Calculated properties

chalcopyrite beryllium silicon nitride, temperature: 300, grain: 20 by r2SCAN meta-GGA -> largest principal value of the r2SCAN BTE lattice thermal conductivity tensor at room temperature 205.09 W/(m K), average LTC at room temperature excluding isotope scattering, from r2SCAN Boltzmann transport calculations 187.55 W/(m K), four-phonon contribution to the total scattering rate of heat-carrying phonons at room temperature (BTE, r2SCAN) 2.1 %, phonon mean free path at 50% cumulative lattice thermal conductivity at room temperature (BTE, r2SCAN) 179.5 nm, r2SCAN phonon thermal conductivity in the a direction at room temperature from Boltzmann transport theory 166.64 W/(m K), b-axis lattice thermal conductivity at room temperature from the Boltzmann transport equation with r2SCAN 166.64 W/(m K)
tetragonal Al1 B1 Li2 S4 (I-4, #82), temperature: 300 by r2SCAN meta-GGA -> largest principal value of the r2SCAN BTE lattice thermal conductivity tensor at room temperature 16.58 W/(m K), average LTC at room temperature excluding isotope scattering, from r2SCAN Boltzmann transport calculations 15.32 W/(m K), four-phonon contribution to the total scattering rate of heat-carrying phonons at room temperature (BTE, r2SCAN) 7.7 %, phonon mean free path at 50% cumulative lattice thermal conductivity at room temperature (BTE, r2SCAN) 80.9 nm, r2SCAN phonon thermal conductivity in the a direction at room temperature from Boltzmann transport theory 14.24 W/(m K), b-axis lattice thermal conductivity at room temperature from the Boltzmann transport equation with r2SCAN 14.24 W/(m K)
CoAlO3 (R3c), temperature: 300 by r2SCAN meta-GGA -> largest principal value of the r2SCAN BTE lattice thermal conductivity tensor at room temperature 68.45 W/(m K), average LTC at room temperature excluding isotope scattering, from r2SCAN Boltzmann transport calculations 60.43 W/(m K), four-phonon contribution to the total scattering rate of heat-carrying phonons at room temperature (BTE, r2SCAN) 2.0 %, phonon mean free path at 50% cumulative lattice thermal conductivity at room temperature (BTE, r2SCAN) 115.5 nm, r2SCAN phonon thermal conductivity in the a direction at room temperature from Boltzmann transport theory 56.32 W/(m K), b-axis lattice thermal conductivity at room temperature from the Boltzmann transport equation with r2SCAN 56.32 W/(m K)
GaPON2 (Cc), temperature: 300 by r2SCAN meta-GGA -> largest principal value of the r2SCAN BTE lattice thermal conductivity tensor at room temperature 30.35 W/(m K), average LTC at room temperature excluding isotope scattering, from r2SCAN Boltzmann transport calculations 25.07 W/(m K), four-phonon contribution to the total scattering rate of heat-carrying phonons at room temperature (BTE, r2SCAN) 8.2 %, phonon mean free path at 50% cumulative lattice thermal conductivity at room temperature (BTE, r2SCAN) 213.5 nm, r2SCAN phonon thermal conductivity in the a direction at room temperature from Boltzmann transport theory 19.39 W/(m K), b-axis lattice thermal conductivity at room temperature from the Boltzmann transport equation with r2SCAN 25.00 W/(m K)
orthorhombic ordered In0.25Al0.75As (Pmn2_1, #31) by r2SCAN+rVV10 -> largest principal value of the r2SCAN BTE lattice thermal conductivity tensor at room temperature 25.51 W/(m K)
trigonal Ge1 Mo1 Si1 (P3_212, #153), temperature: 300 by r2SCAN meta-GGA -> largest principal value of the r2SCAN BTE lattice thermal conductivity tensor at room temperature 12.02 W/(m K), average LTC at room temperature excluding isotope scattering, from r2SCAN Boltzmann transport calculations 10.31 W/(m K), four-phonon contribution to the total scattering rate of heat-carrying phonons at room temperature (BTE, r2SCAN) 2.8 %, phonon mean free path at 50% cumulative lattice thermal conductivity at room temperature (BTE, r2SCAN) 47.9 nm, r2SCAN phonon thermal conductivity in the a direction at room temperature from Boltzmann transport theory 8.55 W/(m K), b-axis lattice thermal conductivity at room temperature from the Boltzmann transport equation with r2SCAN 8.55 W/(m K)
ScTa3S6 (P63/mcm), temperature: 300 by r2SCAN meta-GGA (remark: without scattering by electrons) -> largest principal value of the r2SCAN BTE lattice thermal conductivity tensor at room temperature 29.75 W/(m K), average LTC at room temperature excluding isotope scattering, from r2SCAN Boltzmann transport calculations 22.65 W/(m K), r2SCAN phonon thermal conductivity in the a direction at room temperature from Boltzmann transport theory 29.75 W/(m K), b-axis lattice thermal conductivity at room temperature from the Boltzmann transport equation with r2SCAN 29.75 W/(m K), c-axis lattice thermal conductivity at room temperature from the Boltzmann transport equation with r2SCAN 8.10 W/(m K)
tetragonal Ga2 N4 Sn1 Zn1 (I-42m, #121), temperature: 300 by r2SCAN meta-GGA -> largest principal value of the r2SCAN BTE lattice thermal conductivity tensor at room temperature 76.67 W/(m K), average LTC at room temperature excluding isotope scattering, from r2SCAN Boltzmann transport calculations 88.32 W/(m K), four-phonon contribution to the total scattering rate of heat-carrying phonons at room temperature (BTE, r2SCAN) 4.5 %, phonon mean free path at 50% cumulative lattice thermal conductivity at room temperature (BTE, r2SCAN) 270.6 nm, r2SCAN phonon thermal conductivity in the a direction at room temperature from Boltzmann transport theory 76.67 W/(m K), b-axis lattice thermal conductivity at room temperature from the Boltzmann transport equation with r2SCAN 76.67 W/(m K)